First-principles data

| compound | symmetry | case | method | remark | result |
|---|---|---|---|---|---|
| Al6As5Sb | P-4m2 | Be substituting for Al (site 3 of 3), 1 in 12 | MACE-MPA-0 (machine-learned potential) | - | substitutional energy 0.58 eV |
| Zr-Mn-Al-Sn compound ZrMn6AlSn5 | P-6m2 | - | DFT (r2SCAN) | doubtful | bulk modulus B_0 72 GPa |
| Ru-Fe-Ir compound RuFeIr6 | P4/mmm | substitutional Ni impurity at the Fe site (Ni_Fe), sublattice concentration 1/4 | DFT (r2SCAN) | doubtful | substitutional energy 0.36 eV |
| V-Al compound V5Al4 | I4/mmm | substitutional Ti impurity at the vanadium site (Ti_V) (next to 6 Al and 6 V), sublattice concentration 1/15 | hybrid DFT (HSE06) | - | electronic DOS in a window of about ±0.4 eV centered on the Fermi energy 0.414 states/eV per atom |
| Rh-Co-Ni-Al compound RhCo2Ni2Al5 | P4/mmm | (1 0 1) slab, slab thickness = 11.2 Å | DFT (r2SCAN) | doubtful | E_vac − E_F 4.25 eV |
| K3BP2 | C2/c | (1 1 0) slab, slab thickness = 6.2 Å | r2SCAN+D3(BJ) | - | IP 2.96 eV |
| Ca-Au-Zn compound CaAuZn3 | Cmcm | (1 1 0) slab, slab thickness = 20.5 Å | DFT-LDA | - | electronic DOS in a window of about ±0.2 eV centered on the Fermi energy 0.467 states/eV per atom |
| AgInSn3 | C2/m | - | PET-MAD-S 1.6 (machine-learned potential) | - | volume 26.1 A^3/atom |